Sc4RhCu2Al (space group R-3m) by r2SCAN meta-GGA → N(EF) 0.61 per eV per atom
monoclinic MgPd3Pt2 (space group P2_1/m, monoclinic) by r2SCAN meta-GGA → N(EF) 0.89 per eV per atom
monoclinic CaCuVTe3 (space group P2_1/m, monoclinic) by r2SCAN+rVV10 → N(EF) 0.48 per eV per atom
monoclinic Pd7Cu4Ag (space group C2/m, monoclinic) by r2SCAN meta-GGA → N(EF) 0.71 per eV per atom
orthorhombic Zr2Zn2Ga (space group Cmmm, orthorhombic) by r2SCAN meta-GGA → N(EF) 0.43 per eV per atom
trigonal BiAlS2 (space group P3m1, trigonal) by r2SCAN+rVV10 → N(EF) 0.12 per eV per atom
Ti5CoGa4 (space group P4/mmm) by r2SCAN meta-GGA → N(EF) 0.62 per eV per atom
orthorhombic LaSnBi (space group Cmcm, orthorhombic) by r2SCAN+rVV10 → N(EF) 0.34 per eV per atom